[DD-RSH-CAM] As2Se3 (space group C2/m, No. 12), phosphorus substituting for arsenic (PAs), on the 4i site with 3 Se neighbours at a mean 2.47 Å (remark: this charge state isn't settled): closest phosphorus–selenium distance, charge state 0 = 2.27 Å, off-centre displacement of the P atom at charge 0 = 0.12 Å, closest phosphorus–selenium distance, charge state -2 = 2.28 Å, off-centre displacement of the P atom at charge -2 = 0.70 Å, closest phosphorus–selenium distance, charge state -4 = 2.26 Å, off-centre displacement of the P atom at charge -4 = 0.71 Å